CaRuBi2O8 (space group P2/m), neutral Bi vacancy, 24-atom cell by PBEsol => near-Fermi-level density of states (DOS, window half-width ≈ 0.4 eV) 0.347 states/eV per atom
CuNiTiW (space group P4mm), zirconium substituting for titanium (Zr$_{\mathrm{Ti}}$), 25% Zr substitution by SOGGA (remark: doubtful: the average over energy may be far from the value at the Fermi level itself, and can even change the other way) => near-Fermi-level density of states (DOS, window half-width ≈ 0.4 eV) 0.886 states/eV per atom
ordered Zr$_{0.5}$Ti$_{0.5}$Te$_2$ (space group P2/m) by v2-sregTM => near-Fermi-level density of states (DOS, window half-width ≈ 0.4 eV) 0.426 states/eV per atom
IrIn5 (space group Pmma), neutral In vacancy (site 1 of 4), 24-atom cell by PBEsol => near-Fermi-level density of states (DOS, window half-width ≈ 0.4 eV) 0.442 states/eV per atom